{"compound": "AuCaAs", "space_group": "P6̄2m", "method": "DFT (PBEsol)", "energy relative to the P-6m2 structure [meV/atom]": -0.53}
{"compound": "ZrTe", "space_group": "P63mc", "method": "PET-OMAD-S (machine-learned potential)", "energy relative to the P-6m2 structure [meV/atom]": 642.6}
{"compound": "MoMn₂N", "space_group": "R3m", "method": "r2SCAN meta-GGA", "remark": "doubtful: it includes the strain energy of another functional's geometry", "energy relative to the P-6m2 structure [meV/atom]": -70.05}
{"compound": "HgKRbSb", "space_group": "P3̄m1", "method": "HSE06 hybrid DFT", "remark": "doubtful: it includes the strain energy of another functional's geometry", "energy relative to the P-6m2 structure [meV/atom]": -3.12}
{"compound": "1T-TaS2", "space_group": "P-3m1", "method": "RPA@r²SCAN", "energy relative to the P-6m2 structure [meV/atom]": 29.75}
{"compound": "BiAuSr", "space_group": "P4/nmm", "method": "WC", "remark": "doubtful: it includes the strain energy of another functional's geometry", "energy relative to the P-6m2 structure [meV/atom]": 44.83}